Fe2NiSn (F-43m) by r2SCAN -> magnetization M 1.40 μB/atom
Ca2SeTe (R-3m, no. 166) by RPA@r2SCAN -> E_form -2.07 eV per atom
SeTe2 (P1, no. 1) by HSE06+D3 (remark: doubtful: the cells may differ in a second way, such as a distortion that only some of them made, so their differences needn't come from the stated change; without LO-TO splitting) -> maximum zone-center phonon frequency (no LO-TO splitting) 197 cm-1
SrAuCuSi2 (I-4m2, no. 119) by r2SCAN -> a 4.283 angstrom, unit cell dimension c 10.12 angstrom, mass density 7.232 g/cm³, mean nearest-neighbour (NN) spacing 2.622 angstrom
MnPd7 (Fm-3m, no. 225) by LDA (remark: not the ground state; doubtful: it includes the strain energy of another functional's geometry) -> E_form -0.01 eV per atom
Zr3Ti3Ge2As (P-62m, no. 189) by PET-MAD-S 1.6 (machine-learned potential) -> cell volume per atom 18.2 Å^3/atom
Ba2Y2O5 (C2/m), -4.5% uniaxial strain along [100], other dimensions held by r2SCAN (remark: without LO-TO splitting) -> maximum zone-center phonon frequency (no LO-TO splitting) 540 cm-1
indium orthotantalate (InTaO4) (Cmmm, no. 65) by r2SCAN -> mass density 8.059 g/cm³, mean nearest-neighbour (NN) spacing 2.004 angstrom, a 6.754 angstrom, b-axis length 6.981 angstrom, unit cell dimension c 3.144 angstrom, average nearest-neighbor distance at the 6-coordinate In site 2.154 angstrom
Mg2BeS3 (Cc) by r2SCAN+D3(BJ) -> cell volume per atom 19.3 Å^3/atom
CoSi2Al6 (P-62m, no. 189) by PBEsol -> E_form -0.19 eV per atom
AgCuFe2O4 (P-6m2, no. 187) by PBEsol -> magnetization M 0.26 μB/atom
CdMg3ZnS2Te3 (Cm, no. 8), -2.4% biaxial strain in the (001) plane, other dimensions held by PBEsol (remark: doubtful) -> average ε∞ 6.239, static refractive index n(0) averaged over directions 2.498
CsRbMg2Cl6 (Fm-3m) by LDA -> E_form -2.17 eV per atom
SrPb2SnTe4 (P2/m, no. 10) by PBEsol -> lowest zone-center optical phonon frequency (negative if imaginary) 20.02 cm-1
BaPbF4 (P4/mmm, no. 123) by MS1 -> average electron effective mass 0.54 m_e
Ca3AsF3 (P21/m, no. 11) by LDA (remark: doubtful) -> hole effective mass mh* harmonically averaged over directions 0.591 m_e